Computed values

r²SCAN predicts that the Mn-Co-Sn compound Mn2CoSn2 [Ibam, no. 72] has a density of 7.27 g/cm³, a cohesive energy of 3.53 eV/atom and a states at Fermi level of 0.366 per eV per atom.
r²SCAN+U gives LuInF6 (lutetium indium fluoride) [R-3, no. 148] a density of 4.92 g/cm³.
r²SCAN predicts that BaPt2Bi [P63/mmc] has a density of 11.17 g/cm³, an energy above competing phases of 159 meV/atom, a cohesive energy of 4.52 eV/atom and a states at Fermi level of 0.41 per eV per atom.
PBE predicts that Zn2SiS4 [I-42m, no. 121] has a density of 3.20 g/cm³, an energy above competing phases of 20 meV/atom and a cohesive energy of 3.46 eV/atom.
r²SCAN predicts that Ca2O3(BrO3)3 [P1, no. 1] has a density of 3.43 g/cm³, an energy above competing phases of 129 meV/atom and a cohesive energy of 3.18 eV/atom.
r²SCAN+rVV10 predicts that NbNS4 [P-1] has a density of 2.90 g/cm³ and a cohesive energy of 4.59 eV/atom.
r²SCAN gives rubidium tellurite [C2/m, no. 12] a density of 4.09 g/cm³, an energy above competing phases of 11 meV/atom and a cohesive energy of 3.65 eV/atom.
r²SCAN gives titanium nickelide [P31m, no. 157] a density of 6.64 g/cm³, an energy above competing phases of 28 meV/atom, a cohesive energy of 5.04 eV/atom and a states at Fermi level of 0.72 per eV per atom. Experimentally, TiNi (phase not stated) has a density of 6450 kg/m³.
r²SCAN gives NaRhAs (sodium rhodium arsenide) [P213, no. 198] a density of 5.09 g/cm³, a cohesive energy of 3.49 eV/atom and a states at Fermi level of 0.64 per eV per atom.
r²SCAN+rVV10 gives Ir5Sb3Te5Se2 [Cm, no. 8] a density of 10.27 g/cm³, an energy above competing phases of 81 meV/atom and a cohesive energy of 4.66 eV/atom.
r²SCAN predicts that Ta4VN5 (tantalum vanadium nitride) [P-6m2, no. 187] has a density of 13.53 g/cm³, an energy above competing phases of 51 meV/atom, a cohesive energy of 7.35 eV/atom and a states at Fermi level of 0.05 per eV per atom.
r²SCAN+rVV10 predicts that Cs3TaS4 (cesium tantalum sulfide) [I-43m, no. 217] has a density of 4.06 g/cm³, an energy above competing phases of 69 meV/atom and a cohesive energy of 4.35 eV/atom.
r²SCAN gives Sr2Cu2O5 (strontium copper oxide) [Cmcm, no. 63] a density of 5.56 g/cm³, a cohesive energy of 4.58 eV/atom and a states at Fermi level of 0.412 per eV per atom.
PBE gives Pd3VTe4 (palladium vanadium telluride) [P-43m, no. 215] a density of 6.36 g/cm³, an energy above competing phases of 27 meV/atom, a cohesive energy of 3.59 eV/atom and a states at Fermi level of 1.16 per eV per atom.
PBE gives rubidium orthoborate [P63/m, no. 176] a density of 3.00 g/cm³, an energy above competing phases of 8 meV/atom and a cohesive energy of 4.40 eV/atom.
r²SCAN predicts that Pa2Rh6B [P4/mmm] has a density of 13.01 g/cm³, an energy above competing phases of 53 meV/atom, a cohesive energy of 6.65 eV/atom and a states at Fermi level of 0.47 per eV per atom.